Within r²SCAN, Li₂Lu₃HfTa₂O₁₁N (#1) is found to have a net moment of 0.00 μB/atom.